Simulation summary

r2SCAN predicts that an H atom (no metal; nearest O at 2.59 and 3.43 Å; H at 0.747 Å) at an O vacancy with two H 3.0 Å away (charge +1; as H2; the missing O was bonded to 1 Ga and 2 Zn; the metals nearest to the vacant site are Ga at 1.8 Å, Zn at 2.6 Å, Zn at 2.8 Å, In at 3.1 Å and Ga at 3.7 Å) in a-InGaZnO4 at a low density of 4.75 g/cm³ (remark: a learned potential made the glass; the structure isn't a minimum in HSE06; this form is never the stable one in HSE06) has a s-orbital spin population in the atom's PAW sphere of 0.001 electrons.

r2SCAN predicts that an In atom (neighbours O at 2.02, 2.08, 2.20 and 2.24 Å; H at 2.28 Å; nearest metal In at 3.03 Å; 2.13 Å from the defect) at an O vacancy holding one H (charge 0; as H on metal; the missing O was bonded to 3 In and 1 Zn; nearest metals In at 2.0 Å, In at 2.1 Å, In at 2.4 Å, Zn at 2.5 Å and Zn at 3.5 Å) in amorphous In-Ga-Zn oxide (In:Ga:Zn = 2:1:1) (remark: a learned potential made the glass; it may ionize in a larger cell; this form is never the stable one in HSE06) has a s-orbital spin population in the atom's PAW sphere of 0.031 electrons, a p-orbital spin population in the atom's PAW sphere of 0.026 electrons and an on-site d spin population (PAW sphere) of 0.008 electrons.

LAK on r²SCAN geometries gives an O atom (neighbours Ga at 1.87 Å (which has 4 O), Ga at 1.91 Å (4 O), Zn at 1.94 Å (4 O); 2.72 Å from the defect) at an O vacancy holding one H (charge 0; as H on metal; the missing O was bonded to 2 Ga and 1 Zn; nearest metals Ga at 1.6 Å, Zn at 1.8 Å, Ga at 3.0 Å, Zn at 3.3 Å and Ga at 3.4 Å) in amorphous gallium zinc oxide with an atomic Ga:Zn ratio of 2:1 (remark: a learned potential made the glass; this form is never the stable one in HSE06) a s-orbital spin population in the atom's PAW sphere of 0.013 electrons and a p-orbital spin population in the atom's PAW sphere of 0.075 electrons.

LAK on r²SCAN geometries gives an O atom (neighbours Ga at 1.87 Å (which has 4 O), Ga at 1.95 Å (5 O), Ga at 2.00 Å (4 O); 1.79 Å from the defect) at an O vacancy with one H 2.9 Å away (charge 0; as H on metal; the missing O was bonded to 3 Ga; the metals nearest to the vacant site are Ga at 1.7 Å, Ga at 1.8 Å, Ga at 2.2 Å, Ga at 3.4 Å and Ga at 3.4 Å) in amorphous Ga-Zn oxide (Ga:Zn = 5:1) (remark: a learned potential made the glass; this form is never the stable one in HSE06) a s-orbital spin population in the atom's PAW sphere of 0.008 electrons and a p-orbital spin population in the atom's PAW sphere of 0.068 electrons.

HSE06 on r²SCAN geometries predicts that an O atom (neighbours Zn at 2.03 Å (which has 4 O), Zn at 2.03 Å (4 O), In at 2.14 Å (5 O), In at 2.19 Å (4 O); 3.0 Å from the defect) at an O vacancy holding one H (charge 0; as H on metal; the missing O was bonded to 3 In and 1 Zn; nearest metals Zn at 2.3 Å, In at 2.3 Å, In at 2.3 Å, In at 2.6 Å and In at 3.0 Å) in amorphous InGaZnO_x (In/Ga/Zn molar ratio 1/3/6) (remark: a learned potential made the glass; it may ionize in a larger cell; this form is never the stable one in HSE06) has a s-orbital spin population in the atom's PAW sphere of 0.023 electrons and a p-orbital spin population in the atom's PAW sphere of 0.048 electrons.

HSE06 on r²SCAN geometries gives an In atom (neighbours O at 2.10, 2.15, 2.16, 2.19, 2.36 and 2.36 Å; nearest metal In at 3.12 Å; 4.72 Å from the defect) at an O vacancy with one H 3.2 Å away (charge 0; as H on metal; the missing O was bonded to 4 In; the metals nearest to the vacant site are In at 1.9 Å, In at 2.0 Å, In at 2.4 Å, In at 3.8 Å and In at 3.8 Å) in amorphous In-Ga oxide (In:Ga = 3:1) (remark: a learned potential made the glass; it may ionize in a larger cell; this form is never the stable one in HSE06) a s-orbital spin population in the atom's PAW sphere of 0.005 electrons, a p-orbital spin population in the atom's PAW sphere of 0.002 electrons and an on-site d spin population (PAW sphere) of 0.001 electrons.

LAK on r²SCAN geometries gives a Zn atom (neighbours O at 1.97, 2.00 and 2.04 Å; H at 1.67 Å; nearest metal Zn at 2.83 Å; 1.67 Å from the defect) at an O vacancy holding one H (charge 0; as H on metal; the missing O was bonded to 1 Ga and 2 Zn; nearest metals Ga at 1.8 Å, Zn at 1.9 Å, Zn at 1.9 Å, Zn at 3.2 Å and Zn at 3.3 Å) in amorphous gallium zinc oxide with an atomic Ga:Zn ratio of 1:5 (remark: a learned potential made the glass; it may ionize in a larger cell; this form is never the stable one in HSE06) a s-orbital spin population in the atom's PAW sphere of -0.003 electrons, a p-orbital spin population in the atom's PAW sphere of 0.000 electrons and an on-site d spin population (PAW sphere) of 0.012 electrons.

LAK on r²SCAN geometries gives an In atom (neighbours O at 2.05, 2.05 and 2.14 Å; nearest metal Zn at 3.34 Å; 1.96 Å from the defect) with the most spin in its sphere at an O vacancy with one H 2.7 Å away (charge 0; as H on metal; the missing O was bonded to 2 In and 2 Zn; the metals nearest to the vacant site are In at 2.0 Å, Zn at 2.0 Å, In at 2.2 Å, Zn at 2.7 Å and Ga at 3.6 Å) in amorphous InGaZnO_x (In/Ga/Zn molar ratio 5/1/6) (remark: a learned potential made the glass; this form is never the stable one in HSE06) a s-orbital spin population in the atom's PAW sphere of 0.159 electrons, a p-orbital spin population in the atom's PAW sphere of 0.122 electrons and an on-site d spin population (PAW sphere) of -0.009 electrons.

r2SCAN predicts that an O atom (neighbours In at 2.10 Å (which has 5 O), In at 2.17 Å (5 O), In at 2.27 Å (6 O), In at 2.34 Å (5 O); 2.79 Å from the defect) at an O vacancy with one H 3.6 Å away (charge 0; as H on metal; the missing O was bonded to 4 In; the metals nearest to the vacant site are In at 2.0 Å, In at 2.2 Å, In at 2.4 Å, In at 2.5 Å and In at 3.5 Å) in amorphous In-Zn oxide (In:Zn = 5:1) (remark: a learned potential made the glass; it may ionize in a larger cell; this form is never the stable one in HSE06) has a s-orbital spin population in the atom's PAW sphere of 0.004 electrons and a p-orbital spin population in the atom's PAW sphere of 0.034 electrons.

r2SCAN predicts that an O atom (neighbours Ga at 1.82 Å (which has 4 O), Ga at 2.04 Å (6 O), In at 2.17 Å (4 O); 4.14 Å from the defect) at an O vacancy holding one H (charge 0; as H on metal; the missing O was bonded to 2 In and 2 Zn; nearest metals Zn at 1.9 Å, In at 2.3 Å, In at 2.3 Å, Zn at 2.5 Å and Zn at 3.1 Å) in amorphous InGaZnO_x (In/Ga/Zn molar ratio 3/1/1) (remark: a learned potential made the glass; it may ionize in a larger cell; this form is never the stable one in HSE06) has a s-orbital spin population in the atom's PAW sphere of 0.009 electrons and a p-orbital spin population in the atom's PAW sphere of 0.054 electrons.

HSE06 on r²SCAN geometries predicts that an O atom (neighbours Ga at 1.86 Å (which has 4 O), Ga at 1.95 Å (5 O), Ga at 2.15 Å (5 O); 2.62 Å from the defect) at an O vacancy with one H 3.0 Å away (charge 0; as H on metal; the missing O was bonded to 3 Ga; the metals nearest to the vacant site are Ga at 1.2 Å, Ga at 1.8 Å, Ga at 2.5 Å, Ga at 3.1 Å and Ga at 3.2 Å) in amorphous Ga2O3 (remark: a learned potential made the glass; this form is never the stable one in HSE06) has a s-orbital spin population in the atom's PAW sphere of 0.006 electrons and a p-orbital spin population in the atom's PAW sphere of 0.071 electrons.

HSE06 on r²SCAN geometries predicts that a Ga atom (neighbours O at 1.82, 1.82, 1.86 and 1.91 Å; nearest metal Ga at 2.99 Å; 4.97 Å from the defect) at an O vacancy holding one H (charge 0; as H on metal; the missing O was bonded to 1 Ga and 2 Zn; nearest metals Zn at 1.6 Å, Ga at 1.9 Å, Zn at 1.9 Å, Ga at 3.3 Å and Ga at 3.4 Å) in amorphous Ga-Zn oxide (Ga:Zn = 1:1) (remark: a learned potential made the glass; this form is never the stable one in HSE06) has a s-orbital spin population in the atom's PAW sphere of 0.005 electrons, a p-orbital spin population in the atom's PAW sphere of 0.007 electrons and an on-site d spin population (PAW sphere) of 0.002 electrons.

r2SCAN gives an H atom (neighbours Ga at 1.67 Å (which has 4 O), Zn at 1.75 Å (3 O); nearest O at 2.75 and 2.92 Å) at an O vacancy holding one H (charge 0; as H on metal; the missing O was bonded to 2 Ga and 1 Zn; nearest metals Zn at 1.7 Å, Ga at 2.1 Å, Ga at 2.1 Å, Ga at 3.4 Å and Zn at 3.4 Å) in amorphous gallium zinc oxide with an atomic Ga:Zn ratio of 1:2 (remark: a learned potential made the glass; it may ionize in a larger cell; this form is never the stable one in HSE06) a s-orbital spin population in the atom's PAW sphere of 0.013 electrons.

HSE06 on r²SCAN geometries gives a Ga atom (neighbours O at 1.94, 1.95, 1.99 and 2.01 Å; H at 1.65 Å; nearest metal Ga at 2.97 Å; 1.65 Å from the defect) at an O vacancy holding one H (charge 0; as H on metal; the missing O was bonded to 2 In and 1 Ga; nearest metals Ga at 1.8 Å, In at 2.4 Å, In at 2.5 Å, Ga at 3.1 Å and Zn at 3.2 Å) in amorphous InGaZnO_x (In/Ga/Zn molar ratio 3/1/2) (remark: a learned potential made the glass; it may ionize in a larger cell; this form is never the stable one in HSE06) a s-orbital spin population in the atom's PAW sphere of 0.012 electrons, a p-orbital spin population in the atom's PAW sphere of 0.020 electrons and an on-site d spin population (PAW sphere) of 0.004 electrons.

HSE06 on r²SCAN geometries gives an In atom (neighbours O at 2.06, 2.06, 2.14, 2.25 and 2.26 Å; nearest metal Ga at 2.89 Å; 2.01 Å from the defect) at an O vacancy with one H 3.4 Å away (charge 0; as H on metal; the missing O was bonded to 2 In and 2 Ga; the metals nearest to the vacant site are Ga at 1.9 Å, In at 2.0 Å, Zn at 2.2 Å, Ga at 2.9 Å and Zn at 3.7 Å) in amorphous InGaZnO_x (In/Ga/Zn molar ratio 3/2/1) (remark: a learned potential made the glass; this form is never the stable one in HSE06) a s-orbital spin population in the atom's PAW sphere of 0.014 electrons, a p-orbital spin population in the atom's PAW sphere of 0.013 electrons and an on-site d spin population (PAW sphere) of 0.009 electrons.

r2SCAN predicts that an O atom (neighbours In at 2.07 Å (which has 5 O), In at 2.11 Å (6 O), In at 2.11 Å (4 O); 3.25 Å from the defect) at an O vacancy holding one H (charge 0; as H on metal; the missing O was bonded to 3 In; nearest metals In at 2.0 Å, In at 2.0 Å, In at 2.3 Å, Zn at 2.8 Å and Zn at 3.0 Å) in amorphous In-Ga-Zn oxide (In:Ga:Zn = 4:2:3) (remark: a learned potential made the glass; it may ionize in a larger cell; this form is never the stable one in HSE06) has a s-orbital spin population in the atom's PAW sphere of 0.007 electrons and a p-orbital spin population in the atom's PAW sphere of 0.040 electrons.

HSE06 on r²SCAN geometries gives an In atom (neighbours O at 2.11, 2.12, 2.14, 2.19, 2.24 and 2.38 Å; nearest metal In at 3.13 Å; 4.39 Å from the defect) at an O vacancy with one H 2.0 Å away (charge 0; as H on metal; the missing O was bonded to 3 In and 1 Zn; the metals nearest to the vacant site are In at 1.9 Å, Ga at 1.9 Å, In at 2.5 Å, In at 3.0 Å and Zn at 3.0 Å) in amorphous In-Ga-Zn oxide (In:Ga:Zn = 4:1:1) (remark: a learned potential made the glass; the structure isn't a minimum in HSE06; it may ionize in a larger cell; this form is never the stable one in HSE06) a s-orbital spin population in the atom's PAW sphere of 0.001 electrons, a p-orbital spin population in the atom's PAW sphere of 0.000 electrons and an on-site d spin population (PAW sphere) of 0.000 electrons.

HSE06 on r²SCAN geometries predicts that an O atom (neighbours In at 2.09 Å (which has 4 O), In at 2.15 Å (5 O), In at 2.20 Å (4 O); 2.6 Å from the defect) at an O vacancy with one H 2.6 Å away (charge 0; as H on metal; the missing O was bonded to 3 In and 1 Zn; the metals nearest to the vacant site are In at 1.8 Å, Zn at 1.9 Å, In at 2.2 Å, In at 2.7 Å and In at 3.4 Å) in amorphous indium zinc oxide with an atomic In:Zn ratio of 2:1 (remark: a learned potential made the glass; the structure isn't a minimum in HSE06; it may ionize in a larger cell; this form is never the stable one in HSE06) has a s-orbital spin population in the atom's PAW sphere of 0.004 electrons and a p-orbital spin population in the atom's PAW sphere of 0.052 electrons.

LAK on r²SCAN geometries gives an In atom (neighbours O at 2.16, 2.20, 2.22, 2.23 and 2.26 Å; H at 2.34 Å; nearest metal Zn at 3.14 Å; 1.89 Å from the defect) at an O vacancy holding one H (charge 0; as H on metal; the missing O was bonded to 1 In, 2 Ga and 1 Zn; nearest metals Ga at 1.8 Å, In at 1.9 Å, Zn at 2.6 Å, Ga at 2.6 Å and In at 3.6 Å) in amorphous InGaZnO_x (In/Ga/Zn molar ratio 1/2/1) (remark: a learned potential made the glass; this form is never the stable one in HSE06) a s-orbital spin population in the atom's PAW sphere of 0.036 electrons, a p-orbital spin population in the atom's PAW sphere of 0.038 electrons and an on-site d spin population (PAW sphere) of 0.011 electrons.

r2SCAN predicts that an O atom (neighbours Ga at 1.84 Å (which has 2 O), Ga at 1.86 Å (4 O), In at 2.15 Å (6 O); 2.94 Å from the defect) at an O vacancy holding one H (charge 0; as H on metal; the missing O was bonded to 3 In and 1 Ga; nearest metals Ga at 1.7 Å, In at 2.2 Å, In at 2.7 Å, In at 2.8 Å and Ga at 3.5 Å) in amorphous In-Ga oxide (In:Ga = 1:1) (remark: a learned potential made the glass; this form is never the stable one in HSE06) has a s-orbital spin population in the atom's PAW sphere of 0.008 electrons and a p-orbital spin population in the atom's PAW sphere of 0.046 electrons.

LAK on r²SCAN geometries predicts that a Ga atom (neighbours O at 1.78, 1.84 and 1.95 Å; nearest metal Zn at 2.56 Å; 1.5 Å from the defect) with the most spin in its sphere at an O vacancy with one H 3.7 Å away (charge 0; as H on metal; the missing O was bonded to 3 Ga; the metals nearest to the vacant site are Ga at 1.5 Å, Zn at 2.1 Å, Ga at 2.6 Å, Ga at 3.1 Å and In at 4.0 Å) in amorphous InGaZnO_x (In/Ga/Zn molar ratio 1/4/1) (remark: a learned potential made the glass; this form is never the stable one in HSE06) has a s-orbital spin population in the atom's PAW sphere of 0.066 electrons, a p-orbital spin population in the atom's PAW sphere of 0.098 electrons and an on-site d spin population (PAW sphere) of 0.018 electrons.

HSE06 on r²SCAN geometries gives an O atom (neighbours Zn at 1.95 Å (which has 4 O), Zn at 1.96 Å (5 O), Zn at 1.99 Å (4 O), In at 2.15 Å (4 O); 3.33 Å from the defect) at an O vacancy holding one H (charge 0; as H on metal; the missing O was bonded to 2 In and 1 Zn; nearest metals Zn at 2.0 Å, In at 2.1 Å, In at 2.6 Å, Zn at 2.8 Å and Zn at 3.0 Å) in amorphous In-Zn oxide (In:Zn = 1:5) (remark: a learned potential made the glass; it may ionize in a larger cell; this form is never the stable one in HSE06) a s-orbital spin population in the atom's PAW sphere of 0.003 electrons and a p-orbital spin population in the atom's PAW sphere of 0.035 electrons.

LAK on r²SCAN geometries predicts that an In atom (neighbours O at 2.16, 2.17, 2.22, 2.22, 2.26 and 2.28 Å; nearest metal Ga at 3.10 Å; 5.88 Å from the defect) at an O vacancy holding one H (charge 0; as H on metal; the missing O was bonded to 4 In; nearest metals In at 2.0 Å, In at 2.3 Å, In at 2.4 Å, Ga at 3.4 Å and Ga at 3.6 Å) in amorphous indium gallium oxide with an atomic In:Ga ratio of 1:2 (remark: a learned potential made the glass; it may ionize in a larger cell; this form is never the stable one in HSE06) has a s-orbital spin population in the atom's PAW sphere of 0.008 electrons, a p-orbital spin population in the atom's PAW sphere of 0.001 electrons and an on-site d spin population (PAW sphere) of 0.000 electrons.

HSE06 on r²SCAN geometries gives a Zn atom (neighbours O at 1.96, 1.99, 2.04 and 2.18 Å; nearest metal Ga at 2.85 Å; 5.02 Å from the defect) at an O vacancy (charge +1; the missing O was bonded to 1 In and 2 Ga; nearest metals In at 1.4 Å, Ga at 2.0 Å, Ga at 2.4 Å, In at 3.3 Å and Zn at 3.5 Å) in amorphous InGaZnO_x (In/Ga/Zn molar ratio 2/3/1) (remark: a learned potential made the glass; this form is never the stable one in HSE06) a s-orbital spin population in the atom's PAW sphere of 0.001 electrons, a p-orbital spin population in the atom's PAW sphere of 0.001 electrons and an on-site d spin population (PAW sphere) of 0.001 electrons.

r2SCAN predicts that a Ga atom (neighbours O at 1.78, 1.79 and 1.87 Å; nearest metal Ga at 2.73 Å; 1.78 Å from the defect) at an O vacancy with one H 3.9 Å away (charge 0; as H on metal; the missing O was bonded to 1 In and 2 Ga; the metals nearest to the vacant site are Ga at 1.8 Å, In at 1.8 Å, Ga at 2.3 Å, In at 3.3 Å and Ga at 3.5 Å) in amorphous In-Ga oxide (In:Ga = 1:5) (remark: a learned potential made the glass; this form is never the stable one in HSE06) has a s-orbital spin population in the atom's PAW sphere of 0.024 electrons, a p-orbital spin population in the atom's PAW sphere of 0.052 electrons and an on-site d spin population (PAW sphere) of 0.018 electrons.

LAK on r²SCAN geometries gives an H atom (neighbours Ga at 1.56 Å (which has 3 O); nearest O at 2.81 and 2.85 Å) at an O vacancy holding one H (charge 0; as H on metal; the missing O was bonded to 2 In and 1 Ga; nearest metals In at 2.1 Å, Ga at 2.2 Å, In at 2.4 Å, Zn at 3.8 Å and In at 3.9 Å) in amorphous In-Ga-Zn oxide (In:Ga:Zn = 10:1:1) (remark: a learned potential made the glass; it may ionize in a larger cell; this form is never the stable one in HSE06) a s-orbital spin population in the atom's PAW sphere of 0.015 electrons.

LAK on r²SCAN geometries gives an O atom (neighbours In at 2.21 Å (which has 6 O), In at 2.28 Å (6 O), In at 2.30 Å (5 O), In at 2.32 Å (4 O); 2.46 Å from the defect) at an O vacancy with one H 3.3 Å away (charge 0; as H on metal; the missing O was bonded to 3 In; the metals nearest to the vacant site are In at 1.6 Å, In at 2.1 Å, In at 2.4 Å, In at 3.1 Å and In at 3.8 Å) in amorphous In2O3 (remark: a learned potential made the glass; this form is never the stable one in HSE06) a s-orbital spin population in the atom's PAW sphere of 0.005 electrons and a p-orbital spin population in the atom's PAW sphere of 0.057 electrons.

LAK on r²SCAN geometries gives an O atom (neighbours Ga at 1.87 Å (which has 4 O), Zn at 1.98 Å (4 O), In at 2.12 Å (4 O), Zn at 2.20 Å (5 O); 3.85 Å from the defect) at an O vacancy holding one H (charge 0; as H on metal; the missing O was bonded to 2 In and 2 Zn; nearest metals In at 2.0 Å, Zn at 2.1 Å, In at 2.2 Å, Zn at 2.2 Å and Zn at 3.5 Å) in amorphous InGaZnO_x (In/Ga/Zn molar ratio 1/1/2) (remark: a learned potential made the glass; this form is never the stable one in HSE06) a s-orbital spin population in the atom's PAW sphere of 0.006 electrons and a p-orbital spin population in the atom's PAW sphere of 0.053 electrons.

LAK on r²SCAN geometries predicts that an H atom (neighbours Zn at 1.61 Å (which has 3 O), Zn at 1.66 Å (2 O); nearest O at 2.56 and 2.63 Å) at an O vacancy holding one H (charge 0; as H on metal; the missing O was bonded to 1 In and 3 Zn; nearest metals Zn at 1.6 Å, In at 2.1 Å, Zn at 2.1 Å, Zn at 2.1 Å and Zn at 3.1 Å) in amorphous indium zinc oxide with an atomic In:Zn ratio of 1:3 (remark: a learned potential made the glass; it may ionize in a larger cell; this form is never the stable one in HSE06) has a s-orbital spin population in the atom's PAW sphere of 0.039 electrons.

LAK on r²SCAN geometries predicts that an O atom (neighbours Zn at 1.93 Å (which has 3 O), Zn at 2.04 Å (4 O), Zn at 2.06 Å (5 O), In at 2.09 Å (5 O); 2.81 Å from the defect) at an O vacancy with one H 2.3 Å away (charge 0; as H on metal; the missing O was bonded to 1 In and 3 Zn; the metals nearest to the vacant site are Zn at 1.7 Å, Zn at 1.8 Å, Zn at 1.8 Å, In at 2.3 Å and Ga at 3.6 Å) in amorphous InGaZnO_x (In/Ga/Zn molar ratio 1/1/4) (remark: a learned potential made the glass; it may ionize in a larger cell; this form is never the stable one in HSE06) has a s-orbital spin population in the atom's PAW sphere of 0.005 electrons and a p-orbital spin population in the atom's PAW sphere of 0.054 electrons.